Calculated properties

1. ZrIn in #123: r2SCAN resistivity at 300 K of a square wire 8 nm wide in r2SCAN 19.5 μΩ cm
2. Zr7Sn in #123: r2SCAN resistivity at 300 K of a square wire 8 nm wide in r2SCAN 91.5 μΩ cm
3. scandium monohydride in #164: r2SCAN resistivity at 300 K of a square wire 8 nm wide in r2SCAN 34.8 μΩ cm
4. SrPdSi3 in I4mm: r2SCAN resistivity at 300 K of a square wire 8 nm wide in r2SCAN 32.3 μΩ cm
5. HoAl3 in #221: r2SCAN resistivity at 300 K of a square wire 8 nm wide in r2SCAN 28.5 μΩ cm
6. Th2SbTe in #225: r2SCAN resistivity at 300 K of a square wire 8 nm wide in r2SCAN 37.3 μΩ cm
7. TiSiTe in #129: r2SCAN resistivity at 300 K of a square wire 8 nm wide in r2SCAN 30.1 μΩ cm
8. CaCu2Si in #194: r2SCAN resistivity at 300 K of a square wire 8 nm wide in r2SCAN 18.0 μΩ cm
9. SrRh3B2 in #191: r2SCAN resistivity at 300 K of a square wire 8 nm wide in r2SCAN 27.0 μΩ cm
10. Y2Al2I in #194: r2SCAN resistivity at 300 K of a square wire 8 nm wide in r2SCAN 33.8 μΩ cm
11. ThRh3 in Pm-3m: r2SCAN resistivity at 300 K of a square wire 8 nm wide in r2SCAN 19.1 μΩ cm
12. LuIn3 in #221: r2SCAN resistivity at 300 K of a square wire 8 nm wide in r2SCAN 26.9 μΩ cm
13. CsCu2S2 in I4/mmm: r2SCAN resistivity at 300 K of a square wire 8 nm wide in r2SCAN 55.0 μΩ cm
14. SrPdH in #123: r2SCAN resistivity at 300 K of a square wire 8 nm wide in r2SCAN 11.4 μΩ cm
15. CaHo3Ni4B16 in #119: r2SCAN resistivity at 300 K of a square wire 8 nm wide in r2SCAN 68.6 μΩ cm
16. Ti2TaB4 in #25: r2SCAN resistivity at 300 K of a square wire 8 nm wide in r2SCAN 26.6 μΩ cm
17. ZrReSi in P-62m: r2SCAN resistivity at 300 K of a square wire 8 nm wide in r2SCAN 38.9 μΩ cm
18. Sc2GeTe in #166: r2SCAN resistivity at 300 K of a square wire 8 nm wide in r2SCAN 93.0 μΩ cm
19. Sc3CS2 in #164: r2SCAN resistivity at 300 K of a square wire 8 nm wide in r2SCAN 43.0 μΩ cm, product of density and phonon-limited resistivity at 300 K 82.7 μΩ cm g/cm³
20. Ra2RhH4 in #139: r2SCAN resistivity at 300 K of a square wire 8 nm wide in r2SCAN 34.7 μΩ cm
21. CaRhCuZn3 in P-6m2: r2SCAN resistivity at 300 K of a square wire 8 nm wide in r2SCAN 17.7 μΩ cm
22. Zr2CN in #166: r2SCAN resistivity at 300 K of a square wire 8 nm wide in r2SCAN 26.8 μΩ cm
23. YSe in R3m: r2SCAN resistivity at 300 K of a square wire 8 nm wide in r2SCAN 99.5 μΩ cm
24. LaMgSiB3 in P4/mmm: r2SCAN resistivity at 300 K of a square wire 8 nm wide in r2SCAN 45.6 μΩ cm